[HSE06 hybrid DFT] Na3AuSe2 in R-3c: calculated band gap = 2.90 eV
[LC-ωPBE] Pb3CdSe4 in R-3m: calculated band gap = 5.48 eV
[r2SCAN0] anatase TiO2 in I41/amd: calculated band gap = 4.70 eV [expt.: band gap = 3.2 eV (anatase, bulk value)]
[GGA-PBEsol] monoclinic ZrTiHf2N4 in P2/m: calculated band gap = 0.00 eV
[HSE06+D3] monoclinic CaClI in C2/m, under 1.5 GPa pressure: calculated band gap = 5.23 eV
[PBE0] BaAgSb in P63/mmc (remark: doubtful: the step to a band edge, which was taken from another method's bands, may not hold here): calculated band gap = 1.23 eV
[HISS+SOC] ReO3-type WO3, +4.5% shear, axes [001] and [110]: calculated band gap = 2.12 eV [expt.: unstrained WO3 (phase not stated): band gap = 2.7 eV (indirect, approximate)]
[HSE06 hybrid DFT] monoclinic Zn4HgSeTe4 in Cm, +1.5% biaxial strain in (001), no Poisson relaxation: calculated band gap = 1.24 eV
[r2SCAN+rVV10] rhombohedral Zn3Be2Se4Te in R3m: calculated band gap = 2.03 eV
[vdW-DF-C09] monoclinic Nb2HfSnS8 in P2/m: calculated band gap = 0.00 eV
[HISS] tetragonal PbCdBe2Se4 in I-4: calculated band gap = 1.48 eV
[GW (G₀W₀@HSE06)] calcite CaCO3 in R-3c, (10-10) biaxial strain, ε = +0.75%: calculated band gap = 8.64 eV
[r2SCAN+D3(BJ)-ATM] tetragonal InLi2Br3 in P-4m2, under 4 GPa pressure: calculated band gap = 3.01 eV
[r2SCAN meta-GGA] tetragonal Au2Cs3Cl in P4/mmm: calculated band gap = 2.04 eV
[r2SCAN+SOC] Rb2SCl6 in Fm-3m: calculated band gap = 2.30 eV
[DFT-LDA] PdAg5 in Cmmm, +1.6% biaxial strain in the (100) plane: calculated band gap = 0.00 eV